Calculated properties

At the r2SCAN meta-GGA level, Ir-193 Mossbauer data on Y₃IrAl₃SnSi in P-6 shows an Ir isomer shift relative to Ir metal of 0.71 mm/s.
According to r2SCAN meta-GGA, Ir-193 Mossbauer data on SrIrAl₂ in R3m has an Ir isomer shift relative to Ir metal of 1.05 mm/s.
At the r2SCAN meta-GGA level, the 193Ir Mössbauer spectrum of TaWIr2 in P4/mmm shows an Ir isomer shift relative to Ir metal of 0.83 mm/s.
At the r2SCAN meta-GGA level, the 193Ir Mössbauer spectrum of ScNi2Ir in P4/mmm shows an Ir isomer shift relative to Ir metal of 1.13 mm/s.
At the r2SCAN meta-GGA level, the 193Ir Mössbauer spectrum of Zr3IrCu2 in Cmmm shows an Ir isomer shift relative to Ir metal of 2.30 mm/s.
At the r2SCAN meta-GGA level, the 193Ir Mössbauer spectrum of Sc2RuIrGa4 in Amm2 shows an Ir isomer shift relative to Ir metal of 0.59 mm/s.
At the r2SCAN meta-GGA level, Ir-193 Mossbauer data on Sc₄IrGa₃ in Pmm2 shows an Ir isomer shift relative to Ir metal of 1.66 mm/s.
At the r2SCAN meta-GGA level, Ir-193 Mossbauer data on BaIrO₅ in P-1 shows an Ir isomer shift relative to Ir metal of 2.43 mm/s.